DFT results

| formula | space group | case | functional | remark | result |
|---|---|---|---|---|---|
| titanium tantalum cobalt silicide (TiTaCo2Si2) | P21/m, #11 | - | DFT-r2SCAN | - | DOS within ~0.4 eV of EF 0.601 states/eV per atom |
| Y2Mn2Se7 | Fd-3m | - | DFT-PBEsol | not the ground state | DOS within ~0.4 eV of EF 0.330 states/eV per atom; spin polarization near EF 12.90 %; max. atomic spin moment ms 3.079 Bohr magnetons |
| titanium aluminum carbide (Ti3AlC2) | P63/mmc, #194 | - | rSCAN | - | DOS within ~0.4 eV of EF 0.300 states/eV per atom |
| niobium nickel gallium silicide (Nb8Ni2GaSi) | P422, #89 | - | DFT-PBE | - | DOS within ~0.4 eV of EF 0.841 states/eV per atom |
| Co5Pd3Pb2Ge2 | Pmm2 | at 4.5 GPa | AM05 | - | DOS within ~0.4 eV of EF 1.030 states/eV per atom; spin polarization near EF -29.48 %; max. atomic spin moment ms 1.044 Bohr magnetons |
| titanium tantalum aluminum carbide (Ti3Ta3Al2C4) | P-3m1, #164 | +2.4% biaxial strain in the (0001) plane | DFT-PBEsol | - | DOS within ~0.4 eV of EF 0.323 states/eV per atom |
| NbW3S8 | Pmm2 | +2.4% biaxial strain in the (010) plane | PBE+D3(BJ) | - | DOS within ~0.4 eV of EF 0.222 states/eV per atom; ΔE vs. the undeformed cell 17.30 meV atom⁻¹; ⟨σ∥⟩ (tension positive) 6.234 GPa |
| HfCo6Ge4Si2 | P-6m2 | - | AM05 | - | DOS within ~0.4 eV of EF 0.673 states/eV per atom |
| titanium molybdenum rhenium telluride (TiMo2ReTe8) | P-6m2, #187 | at 3 GPa | DFT (LDA) | - | DOS within ~0.4 eV of EF 0.456 states/eV per atom |
| MoVSn2Se8 | P2/m | - | r2SCAN+rVV10 | - | DOS within ~0.4 eV of EF 0.535 states/eV per atom |
| MoSTe | F-43m | - | revPBE | - | DOS within ~0.4 eV of EF 0.717 states/eV per atom |
| InBPSb | P3m1, #156 | - | LAK | - | DOS within ~0.4 eV of EF 0.306 states/eV per atom |